formula, space group, method, volume [Å³/atom]
Cu3VS2Te2, "Cmm2, orthorhombic", r2SCAN, 22.5